Computed values

We ran r2SCAN+rVV10 on acetylacetone (enol) adsorbed on hydroxylated wurtzite ZnO(0001), with 5.6 bridging OH per nm² (molecular adsorption, coverage 0.92 nm⁻²) (remark: the slab has an unscreened polarization field; at best metastable, as a reacted form is lower in r2SCAN+rVV10; a bond of the surface opens) and found that its largest change in d(O–H) from the free to the adsorbed molecule is -0.028 Å.